First-principles data

DD-PBE0 on HSE06 geometries gives W on Hf's site next to a vacancy of Hf in monoclinic HfO2 in P21/c (charge -1, spin 1/2, about C1 symmetry) (remark: this charge is never the stable one) a combined contribution of all hafnium atoms to the net spin magnetisation of -0.02 electrons, a combined contribution of all oxygen atoms to the net spin magnetisation of 1.02 electrons and a combined contribution of all tungsten atoms to the net spin magnetisation of 0.00 electrons.